First-principles data

Task: estimate the r2SCAN result for Sc3BiS6 (No. 11).
Answer: formation energy -1.72 eV per atom

Task: estimate the PBEsol result for a Mo atom occupying a Hf lattice site (MoHf) (3-fold site) in Hf5Co2Sb (No. 69) (substitution level 1/20) (remark: doubtful: it relaxed to a cell whose proportions differ from the given one's by over 8%).
Answer: density of states within about 0.4 eV of the Fermi level 1.014 states/eV per atom

Task: estimate the r2SCAN+D3(BJ) result for the (010) surface of ScO2 (C2/m) (8.4 Å film).
Answer: surface energy 1.81 J/m²

Task: estimate the r2SCAN+D3(BJ)-ATM result for a P atom occupying a Se lattice site (PSe) in Cu3AsSe4 (No. 215) (substitution level 1/16) (remark: doubtful: it includes the strain energy of another functional's geometry).
Answer: substitution energy 0.57 eV

Task: estimate the HSE06 result for the (010) surface of Hg2Zn3Se3Te2 (Cm) (6.3 Å film).
Answer: surface energy 0.24 J/m²

Task: estimate the PBEsol+SOC result for a neutral Sn vacancy (VSn) in PdSnSe3 (No. 12) (30 atoms/cell) (remark: doubtful: the moment doesn't fit the electron count, so bands are partly filled on this k-mesh).
Answer: net spin moment of the cell 1.127 μB, largest spin moment on one atom 0.221 μB and largest orbital moment on one atom, in size 0.046 μB

Task: estimate the HSE06 result for Nb2Ru2Au (No. 127).
Answer: density of states within about 0.4 eV of the Fermi level 0.435 states/eV per atom

Q: What does HSE06 give for the (10-10) facet of Ta2MoN3 (No. 189) (d_slab = 13.4 Å)?
A: The density of states within about 0.2 eV of the Fermi level is 0.346 states/eV per atom.

Q: What does PBEsol give for a Mn atom occupying a Ni lattice site (MnNi) (site 1 of 4) in Fe4Pt3Ni7 (No. 123) (14.3% Mn doping)?
A: The lattice constant a is 2.594 Å, the lattice constant c is 24.61 Å, the mean distance from the doped site to its 12 nearest neighbours is 2.603 Å and the change in volume per atom is 0.314 %.

Task: estimate the HSE06 result for Ba3Pd4Zn4 (No. 217).
Answer: density of states within about 0.4 eV of the Fermi level 0.477 states/eV per atom

Task: estimate the HSE06 result for a neutral Co-on-Ti antisite (13-fold site) in Ti5Co2 (C2/c) (28-atom cell, Co-rich) (remark: doubtful: it includes the strain energy of another functional's geometry).
Answer: formation energy 1.32 eV

Task: estimate the PET-OMat-S (machine-learned potential) result for Mg substituting for Mn in CsMnTe2 (P-1) (1 in 8).
Answer: substitution energy -0.93 eV

Task: estimate the SOGGA11 result for V3WRh8 (C2/m).
Answer: density of states within about 0.4 eV of the Fermi level 1.059 states/eV per atom

Q: What does vdW-DF-cx give for ordered Hf1.5Zr2.5CN (No. 5)?
A: The density of states within about 0.4 eV of the Fermi level is 0.551 states/eV per atom.

Task: estimate the r2SCAN result for the (100) surface of Ca2MgO3 (Immm) (9.7 Å film).
Answer: electron affinity 1.42 eV

Q: What does rev-vdW-DF2 give for a Pb atom occupying a Li lattice site (PbLi) (site 2 of 5) in Li4TeO5 (No. 2) (substitution level 1/16)?
A: The computed widest gap near the Fermi level is 1.788 eV and the computed gap between filled and empty levels is 0.000 eV.

Task: estimate the PBEsol result for a neutral La-on-Ca antisite in CaLa3Pt2 (Pmc21) (24-atom cell).
Answer: density of states within about 0.4 eV of the Fermi level 0.976 states/eV per atom

Task: estimate the r2SCAN result for the (100) facet of Y5SnSe4 (No. 87) (d_slab = 4.6 Å).
Answer: work function 2.83 eV

Q: What does optB88-vdW give for a Bi atom occupying a Ge lattice site (BiGe) in ordered Ge0.125Si0.875 (No. 115) (substitution level 1/4)?
A: The computed widest gap near the Fermi level is 0.302 eV and the computed gap between filled and empty levels is 0.000 eV.

Task: estimate the PBEsol result for the neutral Ga self-interstitial (Ga_i) in Ga2Sn2Bi (No. 139) (vs. pure elements, 25 atoms/cell).
Answer: formation energy 0.02 eV

Q: What does r2SCAN+SOC give for the (100) facet of AgCu9 (No. 65) (d_slab = 5.5 Å)?
A: The density of states within about 0.2 eV of the Fermi level is 0.329 states/eV per atom.

Task: estimate the r2SCAN result for Y5NiTe4 (I4/m).
Answer: density of states within about 0.4 eV of the Fermi level 0.637 states/eV per atom

Q: What does WC give for SrPdAg (No. 74)?
A: The computed band gap is 0.00 eV.

Task: estimate the LDA result for the (11-20) surface of SrIrCoO6 (P312) (10.1 Å film) (remark: doubtful).
Answer: work function 5.82 eV